Computed values

MACE-MPA-0 (machine-learned potential) gives SnPb3Se2Te2 (C2/m) a bulk modulus of 40 GPa.